First-principles data

formula  symmetry  case  method  remark  result
*Si₂H₆ → *SiH₃SiH₂ + *H on Mo(321) predosed with fluorine to 10.8 atoms nm⁻²  -  1.11 nm² cell  RPBE//rev-vdW-DF2  an adsorbed state may be short-lived; the saddle is mainly another motion than the bond's breaking  reverse activation energy relative to the separately adsorbed products 0.51 eV
AlH(CH3)2 adsorbed on Al-terminated RuAl(100) precovered with 2.5 Me-amd per nm²  -  1.61 nm² cell, Me-amd: N,N'-dimethylacetamidinate  optB88-vdW//rev-vdW-DF2  the same calculation in rev-vdW-DF2 missed its lab check on clean surfaces; the clean surface's cell may differ in width  adsorption energy penalty vs. the clean surface (positive = weaker binding) 0.19 eV
zirconium  No. 194  Cu_Zr at the prismatic ⟨a⟩ edge dislocation, Burgers vector 1/3⟨11-20⟩, line along [0001], glide plane (1-100), one defect per 10.2 Å of line  PBEsol  the same calculation in r2SCAN missed its lab check in other metals  binding energy to the dislocation (positive = attractive) 0.83 eV
gaseous Hf(SiH3)Cl3  -  name: trichloro(silyl)hafnium  binary-encounter-Bethe (BEB) theory on G0W0 levels//ωB97X-D3(BJ)  not checked against measurements  electron-impact ionisation rate coefficient for Maxwellian electrons at kT = 2 eV 4.2e-16 m³/s; electron-impact ionisation rate coefficient for Maxwellian electrons at kT = 3 eV 3.8e-15 m³/s; electron-impact ionisation rate coefficient for Maxwellian electrons at kT = 5 eV 2.7e-14 m³/s; electron-impact ionisation rate coefficient for Maxwellian electrons at kT = 10 eV 1.4e-13 m³/s
amorphous In-Ga-Zn-O (In:Ga:Zn = 1:2:1)  -  O atom (bonded to 1 In, 1 Ga and 2 Zn; 3.23 Å from the defect) at an O vacancy holding one H (charge -1; as H on metal; the missing O was bonded to 1 In and 2 Zn; nearest metals Zn at 1.7 Å, Zn at 1.9 Å, In at 2.3 Å, Ga at 3.3 Å and Ga at 3.7 Å)  HSE06 on r²SCAN geometries  such values missed their lab check; a learned potential made the glass; metals trap two of the electrons, and in HSE06 such forms are almost never as stable as charge +1  ¹⁷O quadrupole coupling C_Q (eQV_zz/h) -0.93 MHz
non-crystalline HfO₂ layer over a non-crystalline InGaZnO₄ underlayer  -  O vacancy (charge +2; 3.7 Å into the amorphous HfO2 from the interface; nearest its centre are O at 1.3 Å, Hf at 2.0 Å and O at 2.1 Å) in a stack  PBEsol on HSE06 geometries  atoms' shifts narrowly missed their lab check; one small model of the interface; includes a wider rearrangement of the stack  defect-induced initial-state ΔEB(Hf 4f) for one atom at a distance of 3.3 Å from the defect center 0.36 eV; defect-induced initial-state ΔEB(Hf 4f) for one atom at a distance of 3.4 Å from the defect center 0.36 eV; defect-induced initial-state ΔEB(O 1s) for one atom at a distance of 3.6 Å from the defect center 0.21 eV; defect-induced initial-state ΔEB(O 1s) for one atom at a distance of 3.7 Å from the defect center 0.21 eV
germanium  No. 227  ordered alloy with Al substituting for 1 of 16 Ge atoms, neutral Ge15Al cell of symmetry F-43m, in tension along [111], other stresses relaxed  r2SCAN  -  minimum Ge–Ge distance at maximum stress among atoms that are neighbors in the unstrained crystal 2.49 angstrom; largest separation of initially neighboring germanium atoms at the highest stress reached 2.94 angstrom; d_min(Ge–Al) at peak stress (neighbor pairs of the unstrained lattice) 2.54 angstrom; max. Ge-Al interatomic distance at max. stress (zero-strain neighbor list) 2.76 angstrom
hydroxylated wurtzite ZnO(101̄0) with 3.0 terminal OH, 3.0 bridging OH and 3.0 H₂O per nm²  -  C atom (in C2H5Zn; bonded to 2 H, C and Zn) of the adsorbed product of the step O-H* + ZnEt2 → O-ZnEt* + C2H6, coverage 0.75 per nm²  PBEsol ΔSCF on r²SCAN+rVV10 geometries  not checked against measurements; the product may have lower forms  C 1s BE shift from C bonded to 2 H, C and Zn in gaseous ZnEt2 -1.05 eV